ReCoSi3 (space group Pbcn); HSE06; calculated VBM–CBM gap: 0.3 eV
Hg2Tl3 (space group I-43d); r2SCAN; V/N: 31 Å³ per atom
SrHg3Ti4O12 (space group Im-3); r2SCAN; electronic contribution to the dielectric constant from r2SCAN: 7.27
Ca2PbZr3O9 (space group Pnma); r2SCAN; V/N: 13 Å³ per atom